Calculated properties

Task: estimate the DFT-HSE06 result for Ta in an interstitial position (Ta_i) in monoclinic hafnium oxide (net spin 0 μB at charge +5 and 1 μB at charge +4) (remark: the same atoms are lower as another defect; an unsure charge correction).
Answer: mass-weighted displacement ΔQ between the charge states (+5/+4) 2.12 amu^½ Å and largest displacement of an atom between the charge states (+5/+4) 0.10 Å

Task: estimate the HISS result for Mn on Si's site in diamond cubic Si in Fd-3m (net spin 2 μB at charge +1 and 3 μB at charge 0) (remark: may be a broken-symmetry spin state).
Answer: mass-weighted displacement ΔQ between the charge states (+1/0) 1.39 amu^½ Å and largest displacement of an atom between the charge states (+1/0) 0.09 Å

Q: What does DD-r²SCAN give for Ga on Si's site in beta-Si3N4 in P63/m (net spin 1 μB at charge 0 and 0 μB at charge -1)?
A: The mass-weighted displacement ΔQ between the charge states (0/-1) is 1.31 amu^½ Å and the largest displacement of an atom between the charge states (0/-1) is 0.10 Å.

Task: estimate the DFT-HSE06 result for Zn on Al's site near the interface of amorphous Al2O3 on amorphous InGaZn4O7 (5.2 Å into the amorphous Al2O3 from interface 1, at a site bonded to 4 O) (remark: one site in one model; the glass itself may hold the carrier; this method missed its lab check; includes rebonding).
Answer: mass-weighted displacement ΔQ between the charge states (+1/-1) 9.0 amu^½ Å

Q: What does DD-r²SCAN give for a Ni-for-Si substitution (NiSi) in 3C-silicon carbide in F-43m, #216 (net spin 2 μB at charge 0 and 3 μB at charge -1)?
A: The mass-weighted displacement ΔQ between the charge states (0/-1) is 0.64 amu^½ Å and the largest displacement of an atom between the charge states (0/-1) is 0.04 Å.

Task: estimate the DFT-r2SCAN result for a Sc-for-Si substitution (ScSi) in alpha-quartz silica in P3221, #154 (net spin 1 μB at charge 0 and 0 μB at charge -1).
Answer: mass-weighted displacement ΔQ between the charge states (0/-1) 1.36 amu^½ Å and largest displacement of an atom between the charge states (0/-1) 0.09 Å

Task: estimate the DD-r²SCAN result for W in an interstitial position (W_i) in GaN (gallium nitride) (net spin 1 μB at charge +3 and 2 μB at charge +2, in a metastable form at charge +3).
Answer: mass-weighted displacement ΔQ between the charge states (+3/+2) 1.99 amu^½ Å and largest displacement of an atom between the charge states (+3/+2) 0.11 Å